{"compound": "wurtzite LiF", "space_group": "P63mc", "system": "Cl substituting for F, 1 in 18", "method": "HSE06@PBE", "calculated maximum bandgap in the neighbourhood of the Fermi energy [eV]": 8.307, "calculated occupied-unoccupied gap [eV]": 8.307, "observed": "undoped LiF (Fm-3m): band gap = 14.2 eV (bulk)"}
{"compound": "iron indium sulfide", "space_group": "#141", "system": "P(S), 1 in 16", "method": "DFT-LDA", "electronic density of states near the Fermi level (within about 0.4 eV) [states/eV per atom]": 0.452, "spin polarisation near the Fermi level [%]": -54.10, "total spin magnetic moment of the cell [Bohr magnetons]": 16.32, "highest spin magnetic moment among all atomic sites [Bohr magnetons]": 3.204}
{"compound": "Ga2AlAs3", "space_group": "Imm2", "system": "(010) surface, 6.1 Å film", "method": "HSE06@PBE", "calculated VBM–CBM gap [eV]": 0.97}
{"compound": "GeSb2Se4", "system": "Se(Ge)^× in a sheet, 28-atom cell", "method": "DFT (PBE)", "remark": "doubtful", "ionization energy [eV]": 4.69}
{"compound": "Cd2AsPO6", "system": "two-dimensional structure", "method": "rSCAN", "remark": "doubtful", "ionization energy [eV]": 7.79}
{"compound": "Ge5C", "space_group": "#189", "system": "As(C), 16.7% As", "method": "r2SCAN meta-GGA", "remark": "doubtful", "electronic density of states near the Fermi level (within about 0.4 eV) [states/eV per atom]": 0.123}
{"compound": "titanium orthosilicate", "space_group": "#26", "method": "rSCAN", "volume [Å³/atom]": 18.1}
{"compound": "CaAlSi", "system": "(11-20) surface slab, about 10 Å thick (on the ordered crystal's own axes), with Sr for the outermost Ca", "method": "r2SCAN meta-GGA", "electronic density of states near the Fermi level (within about 0.2 eV) [states/eV per atom]": 0.385}